Calculations on CsLiHfSe3 in Cmcm, no. 63 with r2SCAN, of the electrons alone yield a refractive index of 2.475 and a birefringence of 0.593.
Calculations on KNa2VO4 in I-42m, no. 121 with r2SCAN, of the electrons alone, at long wavelengths yield a refractive index of 1.648 and a birefringence of 0.007.
With r2SCAN, of the electrons alone, at long wavelengths, we obtain for Cs2WO4 in Pnma, no. 62 a refractive index of 1.631 and a birefringence of 0.013.
With r2SCAN, of the electrons alone, at long wavelengths, we obtain for NaBeBO3 in P6_3/m, no. 176 a refractive index of 1.578 and a birefringence of 0.098.